First-principles data

Formula	System	Method	Remark	Result
amorphous Hf2Si2O5N2	reaction Si-N + H2 → Si-H + H-N of one molecule with one Si-N bond, at one 1.69 Å bond picked as typical, with the attacked Si bonded to 2 O and 2 N, and the leaving N to 3 Si at angles of 120° and 151° to the bond, in the product	r2SCAN+rVV10	a learned potential made the glass; other bonds change too; the attacked bond doesn't fully break	Bader charge of the attacked Si 3.07 e; Bader charge of the leaving N -2.01 e; Bader charge of the molecule's attacking H -0.67 e; Bader charge of the transferred H 0.43 e
hydrogen-free a-SiOC containing 9 at.% carbon (Si$_{42}$C$_{10}$O$_{64}$ cell)	reaction Si-O + HBr → Si-Br + H-O of one molecule with one Si-O bond, pristine network, a typical 1.66 Å bond with the attacked Si bound to 3 O and 1 C and the departing O bound to 2 Si at 129° to the bond	r2SCAN+rVV10	the glass is a bond-switching model	Bader charge of the attacked Si 3.14 e; Bader charge of the leaving O -1.63 e
hybrid organosilica glass (SiCOH) with CH$_2$ substituted for one in four bridging oxygens (simulation cell Si$_{32}$C$_{16}$O$_{48}$H$_{32}$)	reaction Si-C + CH3OH → Si-OCH3 + H-C of one molecule with one Si-C bond, at one 1.84 Å bond picked for a low product, with the attacked Si bonded to 3 O and 1 C, and the leaving C to 2 H and 2 Si at angles of 106°, 111° and 117° to the bond, before the molecule comes	r2SCAN+rVV10	the glass is a bond-switching model	Bader charge of the attacked Si 3.15 e; Bader charge of the leaving C -1.39 e
Si$_{30}$C$_{10}$O$_{55}$H$_{30}$ supercell representing OSG (SiCOH) with 1 terminal methyl per 3 Si	reaction Si-CH3 + CH3OH → Si-OCH3 + CH4 of one molecule with one Si-CH3 bond, at one 1.83 Å bond picked as typical, with the attacked Si bonded to O at 1.61, O at 1.63, O at 1.65 and C at 1.83 Å, and the leaving C to 3 H and 1 Si at angles of 110°, 111° and 112° to the bond, before the molecule comes	r2SCAN+rVV10	the glass is a bond-switching model	Bader charge of the attacked Si 3.14 e; Bader charge of the leaving C -0.79 e
H-containing amorphous SiOCN (11 at.% H, simulated as Si$_{40}$O$_{40}$N$_{18}$C$_{10}$H$_{14}$)	reaction Si-C + H2S → Si-SH + H-C of one molecule with one Si-C bond, at one 1.88 Å bond picked as typical, with the attacked Si bonded to 2 O, 1 N and 1 C, and the leaving C to 4 Si at angles of 105°, 111° and 122° to the bond, before the molecule comes	r2SCAN+rVV10	the glass is a bond-switching model	Bader charge of the attacked Si 3.06 e; Bader charge of the leaving C -2.73 e
hydrogenated amorphous silicon carbide (a-SiC:H, 42 at.% H, Si$_{40}$C$_{44}$H$_{60}$ cell)	reaction Si-CH3 + CH3OH → Si-OCH3 + CH4 of one molecule with one Si-CH3 bond, typical Si–C bond of 1.89 Å, with 4 C around the attacked Si and 3 H plus 1 Si on the leaving C, at angles of 111°, 111° and 112° to the bond, bare site	r2SCAN+rVV10	the glass is a bond-switching model	Bader charge of the attacked Si 2.72 e; Bader charge of the leaving C -0.70 e
Si$_4$O$_5$N$_2$ in non-crystalline form	reaction Si-O + H2 → Si-H + H-O of one molecule with one Si-O bond, at one 1.69 Å bond picked for a low transition state, with the attacked Si bonded to 3 N and 1 O, and the leaving O to 2 Si at an angle of 94° to the bond, at the transition state	r2SCAN+rVV10	a learned potential made the glass; other bonds change too	Bader charge of the attacked Si 3.06 e; Bader charge of the leaving O -1.51 e; Bader charge of the molecule's attacking H -0.41 e; Bader charge of the transferred H 0.32 e
CaMgSi$_2$O$_6$ in non-crystalline form	reaction Si-O + NH3 → Si-NH2 + H-O of one molecule with one Si-O bond, at one 1.6 Å bond picked as typical, with the attacked Si bonded to 4 O, and the leaving O to 1 Si, 1 Mg and 1 Ca at angles of 118° and 144° to the bond, at the transition state	r2SCAN+rVV10	a learned potential made the glass; other bonds change too; leaves out any barrier to the bond's final parting	Bader charge of the attacked Si 3.21 e; Bader charge of the leaving O -1.52 e; Bader charge of the molecule's N -1.45 e; Bader charge of the transferred H 0.65 e
H$_{12}$Si$_{108}$ model of a-Si:H with 10% H	reaction Si-H + HBr → Si-Br + H2 of one molecule with one Si-H bond, at one 1.49 Å bond picked for a low transition state, with the attacked Si bonded to H at 1.49, Si at 2.32, Si at 2.32 and Si at 2.35 Å, and the leaving H to 1 Si, with the molecule beside it, before it reacts	r2SCAN+rVV10	a learned potential made the glass	Bader charge of the attacked Si 0.62 e; Bader charge of the leaving H -0.64 e; Bader charge of the molecule's Br -0.27 e; Bader charge of the transferred H 0.19 e
a-SiOₓ (x = 1.5, Si$_{44}$O$_{66}$ model)	reaction Si-O + NH3 → Si-NH2 + H-O of one molecule with one Si-O bond, encounter complex at a reactive Si–O bond of 1.63 Å, one chosen for a low product, attacked Si bound to 4 O, leaving O bound to 2 Si, angle 153° to the bond	r2SCAN+rVV10	the glass is a bond-switching model	Bader charge of the attacked Si 3.27 e; Bader charge of the leaving O -1.64 e; Bader charge of the molecule's N -1.20 e; Bader charge of the transferred H 0.41 e
a-SiO$_2$ after densification	reaction Si-O + HCl → Si-Cl + H-O of one molecule with one Si-O bond, in the activated complex for reaction at Si in 4-fold O coordination, cleaving a typical 1.62 Å bond to O that links 2 Si at an angle of 137°	r2SCAN+rVV10	the glass is a bond-switching model; the highest of 2 saddles	Bader charge of the attacked Si 3.21 e; Bader charge of the leaving O -1.51 e; Bader charge of the molecule's Cl -0.74 e; Bader charge of the transferred H 0.67 e
hydrogenated amorphous silicon carbonitride (SiCN:H) with 21% H (modelled as Si46N32C26H28)	reaction Si-H + HCl → Si-Cl + H2 of one molecule with one Si-H bond, at one 1.5 Å bond picked as typical, with the attacked Si bonded to H at 1.50, C at 1.82, C at 1.84 and C at 1.88 Å, and the leaving H to 1 Si, at the transition state	r2SCAN+rVV10	the glass is a bond-switching model; other bonds change too	Bader charge of the attacked Si 2.72 e; Bader charge of the leaving H -0.27 e; Bader charge of the molecule's Cl -0.69 e; Bader charge of the transferred H 0.18 e
non-crystalline SiO$_2$ with 1 mol of OH per 6 mol of Si (simulation cell Si$_{36}$O$_{75}$H$_6$)	reaction Si-OH + HBr → Si-Br + H2O of one molecule with one Si-OH bond, at one 1.62 Å bond picked for a low transition state, with the attacked Si bonded to 4 O, and the leaving O to 1 H and 1 Si at an angle of 124° to the bond, in the product	r2SCAN+rVV10	the glass is a bond-switching model	Bader charge of the attacked Si 3.14 e; Bader charge of the molecule's Br -0.69 e
borophosphosilicate glass (Si$_{28}$B$_6$P$_4$O$_{75}$, B:P:Si = 3:2:14)	reaction Si-O + CH3OH → Si-OCH3 + H-O of one molecule with one Si-O bond, at one 1.64 Å bond picked for a low product, with the attacked Si bonded to 4 O, and the leaving O to 1 P and 1 Si at an angle of 137° to the bond, before the molecule comes	r2SCAN+rVV10	the glass is a bond-switching model	Bader charge of the attacked Si 3.26 e; Bader charge of the leaving O -1.60 e
amorphous HfSiO4	reaction Si-O + H2S → Si-SH + H-O of one molecule with one Si-O bond, at one 1.63 Å bond picked for a low transition state, with the attacked Si bonded to 4 O, and the leaving O to 1 Si and 1 Hf at an angle of 121° to the bond, before the molecule comes	r2SCAN+rVV10	a learned potential made the glass	Bader charge of the attacked Si 3.24 e; Bader charge of the leaving O -1.44 e